DFT results

With DFT (PBEsol), we obtain for NaCa₄Ta₃O₁₂ (Im-3m) an electron effective mass of 0.68 m₀.
With DFT (r2SCAN), we obtain for CsRbReO4 (I-4) an electron effective mass of 1.77 m₀.
With WC, we obtain for rutile (titanium dioxide) (remark: doubtful) an electron effective mass of 0.83 m₀. In experiments on TiO2 (anatase, I41/amd), the electron mass is 1 m_e (approximate).
Calculations on SrB2O4 (Cccm) with DFT (PBEsol) yield an electron effective mass of 0.83 m₀.
Calculations on GeTeF₆ (R-3) with hybrid DFT (HSE06) yield an electron effective mass of 0.36 m₀.
With PBEsol+D3, we obtain for K2BrI (P4/mmm) an electron effective mass of 0.35 m₀.
With DFT (r2SCAN), we obtain for SrMgSn₂O₆ (R3) (on the lattice of MgCdSn2O6) an electron effective mass of 0.34 m₀.
With hybrid DFT (HSE06), we obtain for 6H-ZnS (P63mc) (-1.5% uniaxial strain along [11-20]) an electron effective mass of 0.20 m₀. Experiment gives unstrained ZnS (phase not stated) an electron mass of 0.28 m_e (at Γ).